Calculated properties

We ran GGA-PBE on Ga3AlSb3As (space group Amm2) (+1.2% biaxial strain in the (001) plane) (remark: doubtful: the gap is so narrow that the bands may be crossed or inverted) and found that its calculated minimum direct energy gap is 0.065 eV.

We ran SevenNet-l3i5 (machine-learned potential) on Gd2TiAlO6 (space group P4/mmm) (remark: without LO-TO splitting) and found that its ω_max(Γ) is 781 cm-1.

When Cd2SeTe (space group P-4m2) is calculated with r2SCAN meta-GGA, the total-energy difference E − E_P-3m1 is -139.9 meV atom⁻¹.

We ran PBE+U on MgCuVF6 (space group P-31c) and found that its formation energy is -2.91 eV/atom.

We ran vdW-DF-cx on BaSrRu2O6 (space group Amm2) and found that its volume per atom is 12.6 Å3/atom.

When SnTiS4 (space group P3m1) is calculated with r2SCAN+D3(BJ), the formation energy is -1.05 eV/atom.

We ran GGA-PBEsol on TiVO4 (space group P2_1/c) (under biaxial strain of -0.5% in the (001) plane) and found that its volume per atom is 9.9 Å3/atom.

We ran DFT-LDA on ScYN2 (space group P4/mmm) (fixed ScInN2 cell) and found that its calculated energy gap is 0.00 eV.

We ran r2SCAN meta-GGA on cubic AlSb and found that its lattice constant a is 6.177 angstrom, its ρ_calc is 4.191 g cm⁻³ and its average nearest-neighbor distance is 2.675 angstrom. Measurements on it find a = 6.136 Å (sphalerite, 298 K) and a density of 4.26 g/cm³ (cubic, 298 K).

We ran GGA-PBEsol on a 2D form of Mo2SSe3 and found that its lattice constant a is 3.234 angstrom, its lattice parameter b is 5.598 angstrom, its average nearest-neighbor distance is 2.452 angstrom, its out-of-plane distance between the outermost atoms is 3.378 angstrom, its shortest S nearest-neighbour distance is 2.389 angstrom and its longest center-to-vertex distance in the S coordination polyhedron is 2.395 angstrom.

When TiWAl (space group Fmm2) is calculated with GGA-PBEsol, the lattice constant a is 4.610 angstrom, the lattice parameter b is 13.96 angstrom, the c-axis lattice parameter is 8.749 angstrom, the ρ_calc is 9.154 g cm⁻³, the average nearest-neighbor distance is 2.674 angstrom and the shortest Ti nearest-neighbour distance is 2.673 angstrom.

When C14 Laves phase TiFe2 (space group P63/mmc) (-4.5% biaxial strain in the (0001) plane) is calculated with SevenNet-l3i5 (machine-learned potential), the E(ε) − E(0) is 22.42 meV atom⁻¹ and the mean in-plane stress σ∥ (positive = tensile) is -10.98 GPa.

When 2H-SiGe is calculated with GGA-PBEsol, the incompressibility is 82 GPa.

We ran GGA-PBE on SnGe (space group P6_3mc) ((11-20) biaxial strain, ε∥ = +2.4%, ε⊥ = 0) and found that its E(ε) − E(0) is 11.63 meV atom⁻¹ and its mean in-plane stress σ∥ (positive = tensile) is 2.432 GPa.

When WMoN2 (space group Pmc21) (+1.5% biaxial strain in the (100) plane) is calculated with r2SCAN meta-GGA, the DOS within ~0.2 eV of EF is 0.368 states/eV per atom, the E(ε) − E(0) is 10.98 meV atom⁻¹ and the mean in-plane stress σ∥ (positive = tensile) is 11.44 GPa.

We ran r2SCAN meta-GGA on GeSi7C8 (space group P3m1) and found that its lattice constant a is 3.096 angstrom, its c-axis lattice parameter is 20.28 angstrom, its ρ_calc is 3.603 g cm⁻³, its average nearest-neighbor distance is 1.891 angstrom, its shortest Ge nearest-neighbour distance is 1.923 angstrom and its longest center-to-vertex distance in the Ge coordination polyhedron is 1.992 angstrom.